Computed values

| Formula | Symmetry | System | Functional | Remark | Result |
|---|---|---|---|---|---|
| ordered W0.8Mo0.2C | Cm | V_C^{×} center (site 5 of 5), 30-atom host supercell | vdW-DF-C09 | - | density of states within about 0.4 eV of the Fermi level 0.253 states/eV per atom |
| NbWS4 | P-6m2 | H_i^{×} center, 24-atom host supercell, chemical potentials taken from the elemental phases | PBE+D3(BJ) | - | formation energy -0.44 eV |
| TiNiSi2 | Pmmn | (0 0 1) slab, 4.8-Å-thick slab | PBEsol | - | density of states within about 0.2 eV of the Fermi level 0.581 states/eV per atom |
| BaSrHf2O6 | P4/mmm | - | LAK | doubtful: it includes the strain energy of another functional's geometry | formation energy -3.75 eV per atom |
| FeNiB2 | Amm2 | (0 1 0) slab, 5.8-Å-thick slab | PBE | - | work function 4.67 eV |
| KRbSeBr6 | I-4m2 | - | PBE | - | density 3.627 g/cm³; mean distance to the nearest neighbour 2.871 Å; mean distance from K to its 12 nearest neighbours 3.810 Å; mean distance from Rb to its 12 nearest neighbours 3.810 Å |
| TaW3Si8 | P4/mmm | Mo_W center (site 2 of 2), site fraction 1/6 | r2SCAN+SOC | - | density of states within about 0.4 eV of the Fermi level 0.213 states/eV per atom |
| RbKTiCl6 | F-43m | - | HSE03 | - | computed widest gap near the Fermi level 3.141 eV; computed gap between filled and empty levels 3.141 eV |
| OsCoSb4 | P2/m | (1 1 0) slab, 11.3-Å-thick slab | LDA | - | work function 4.84 eV |
| ordered In0.5Al0.5N | Pmn2_1 | - | PET-OMat-S (machine-learned potential) | - | volume 13.1 Å³ per atom |
| ordered InTe0.5Se0.5 | R3m | ultrathin sheet, layer number N = 1 | r2SCAN+D3(BJ) | - | computed band gap 1.58 eV |
| Zr2CSe | R-3m | - | PET-MAD-S 1.6 (machine-learned potential) | - | bulk modulus 144 GPa |
| AgCu2AuSn2 | I4mm | (100) surface, 8.4 Å film | PBE+D3 | - | work function 4.39 eV |
| TiMo3N4 | P-6m2 | - | AM05 | doubtful: it includes the strain energy of another functional's geometry | formation energy -0.81 eV per atom |
| La2CuO4 | Cmce | neutral Cu vacancy, 28-atom cell, from the pure elements | AM05 | doubtful: it includes the strain energy of another functional's geometry | formation energy 1.15 eV |
| 1T-PtSe2 | P-3m1 | - | LDA (VWN) | - | density of states at the Fermi level 0.272 states/eV per atom; mean Fermi velocity 4.140 10⁵ m/s |